formula; space group; case; functional; remark; result
Nb₅Mo₄Co(110) slab; P4/mmm; t_film = 4.5 Å; vdW-DF3-opt1; doubtful; density of states within about 0.2 eV of the Fermi level 1.379 states/eV per atom
NiAsS; Pca21; (010) surface, 11.2 Å film; PBEsol+DMFT; -; computed band gap 0.00 eV
AuCu4MgZn3; Fmm2; -; WC; doubtful: it includes the strain energy of another functional's geometry; energy of mixing from AuCu4Zn4 and AuCu4Mg4 in the I4/mmm structure -11.33 meV/atom
In₄P₃Sb; R3m; neutral P antisite on the Sb site (PSb), 32 atoms per supercell, pure elements as reference; optB88-vdW; doubtful: it includes the strain energy of another functional's geometry; formation energy -0.74 eV
In2PSb; -; (110) film, about 9 Å thick, with As for the outermost P; HISS; -; computed smallest direct gap 1.845 eV
Mn3Ge; P63/mmc; (10-11) surface, 15.0 Å film; HSE06 hybrid DFT; -; magnetic moment 2.57 μB/atom
AgAlSTe; Cc; -; r2SCAN meta-GGA; -; electron effective mass 0.18 m_e
CdHgSeTe; R3m; neutral Hg vacancy (VHg), 28 atoms per supercell, pure elements as reference; r2SCAN meta-GGA; -; formation energy 2.14 eV